WSeS/PtTe2 heterobilayer | r2SCAN+rVV10 with HSE06 band edges | ΔEc (WSeS relative to PtTe2): -0.00936 eV
TiN(100) (Fm-3m) deposited on SiC2N4(100) (Pn-3m) | r2SCAN+rVV10 | shortest interfacial contact distance: 1.72 Å | interfacial dipole: -3.16 eV
Co(0001) (P6_3/mmc) deposited on ThN(111) (Fm-3m) | r2SCAN+rVV10 | ideal work of separation: 3.74 J/m² | shortest interfacial contact distance: 2.69 Å | CPD: 1.45 eV
barium in aluminum at 600 K | r²SCAN | free energy of solute segregation to grain boundaries: -2.36 eV | ΔE_seg (deepest site): -3.55 eV | volume change per dissolved impurity atom: 32.8 Å3
Ag2SiTe3 [#44] | r2SCAN+rVV10, harmonic | softest optical mode frequency at the Γ point (r2SCAN, negative for an unstable mode): 16 cm-1 | r2SCAN maximum zone-center phonon frequency without the nonanalytic correction: 366 cm-1 | lowest phonon frequency at cell-doubling wave vectors from r2SCAN (negative values denote imaginary modes): 16 cm-1 | largest imaginary phonon frequency (r2SCAN, given as negative, 0 if none): 0 cm-1 | highest phonon frequency calculated with r2SCAN: 378 cm-1 | average phonon frequency (r2SCAN): 127 cm-1
Cd2Ge2AsP3 [#5] | HSE06 | HSE06 minimum same-k energy spacing from the lowest conduction band to the next near the conduction band minimum (up to 5 eV): 0.52 eV
chalcopyrite BeSiAs2(100) | r2SCAN+rVV10 | surface energy γ: 1.26 J/m²
I-42d ZnSiAs2(110) on F-43m GaAs(110) | r2SCAN+rVV10 | ideal work of separation: 1.71 J/m² | shortest interfacial contact distance: 2.39 Å | interfacial dipole: 0.104 eV
CaNb2O4(010) (Pbcm) deposited on SrCO3(001) (Pnma) | r2SCAN+rVV10 | ideal work of separation: 1.91 J/m² | shortest interfacial contact distance: 2.32 Å | interfacial dipole: 1.06 eV
Pd(111) (Fm-3m)/Bi2Se3(0001) (R-3m) interface | r2SCAN+rVV10 with HSE06 band edges (remark: this method failed a lab check: a barrier's change between two metals on one substrate) | p-type SBH: 0.821 eV
MnNi2 [#71] | r²SCAN | mean atomic volume: 11.4 A^3/atom
Ag(110) (Fm-3m)/BaTiO3(110) (P4mm) interface, coincidence cell 2 | r2SCAN+rVV10 with HSE06 band edges (remark: this method failed a lab check: a barrier's change between two metals on one substrate) | n-type SBH: 0.0710 eV | p-type SBH: 3.21 eV
GaS(0001) (P6_3/mmc)/ZrO2(111) (Fm-3m) stack | r2SCAN+rVV10 with HSE06 band edges | ΔEv (GaS relative to ZrO2): 1.13 eV | ΔEc (GaS relative to ZrO2): -1.59 eV
Fm-3m TiN(100) on Fm-3m Au(100), fit 3 | r2SCAN+rVV10 | ideal work of separation: 1.70 J/m² | shortest interfacial contact distance: 2.64 Å | CPD: -2.36 eV
ThOS(001) (P4/nmm)/Sc2Te3(001) (Fddd) stack | r2SCAN+rVV10 with HSE06 band edges | ΔEv (ThOS relative to Sc2Te3): -2.23 eV | ΔEc (ThOS relative to Sc2Te3): -0.713 eV
Fm-3m TiN(100) on P213 OsSi(100) | r2SCAN+rVV10 | shortest interfacial contact distance: 2.04 Å | interfacial dipole: -2.07 eV
PtGe2(110) (Pnnm)/BAs(110) (F-43m) interface | r2SCAN+rVV10 with HSE06 band edges (remark: this method failed a lab check: a barrier's change between two metals on one substrate) | n-type SBH: 1.47 eV | p-type SBH: 0.284 eV
Au(111) (Fm-3m) deposited on Os(0001) (P6_3/mmc), coincidence cell 4 | r2SCAN+rVV10 | ideal work of separation: 3.29 J/m² | shortest interfacial contact distance: 2.67 Å | CPD: -0.132 eV
BN/PtTeSe heterobilayer | HSE06 with r2SCAN's spin-orbit shift | calculated band gap Eg of PtTeSe: 1.13 eV | calculated band gap Eg of BN: 5.65 eV
Bi(0001) on Ta2C(0001) (anti-CdI2 structure) | r2SCAN+rVV10 | ideal work of separation: 2.58 J/m² | contact angle: 0 deg | interlayer distance at the interface: 2.36 Å
Sb2Te3(0001) (R-3m)/ZnP2(001) (P4_32_12) stack | r2SCAN+rVV10 with HSE06 band edges | ΔEv (Sb2Te3 relative to ZnP2): 0.462 eV | ΔEc (Sb2Te3 relative to ZnP2): -1.45 eV
IrO2 on Ge(001) | r²SCAN | specific interface energy γi: -1.20 J/m²
tungsten in copper at 800 K | r²SCAN | free energy of solute segregation to grain boundaries: -0.328 eV | ΔE_seg (deepest site): -0.516 eV | volume change per dissolved impurity atom: 5.81 Å3
LaCd(100) (Pm-3m) deposited on WO3(001) (P4/nmm) | r2SCAN+rVV10 (remark: this method failed a lab check: work of separation) | ideal work of separation: 4.11 J/m²